DFT results

When the (10-10) MoZrN2 surface (P31m, #157) (film thickness 10.6 Å) is calculated with PBEsol, the surface energy is 3.25 J/m².
When W_Ti (4-fold site) in NiTi2ZrSi4 (Pm, #6) (x_W = 12.5%) is calculated with PBEsol, the density of states within about 0.4 eV of the Fermi level is 0.563 states/eV per atom.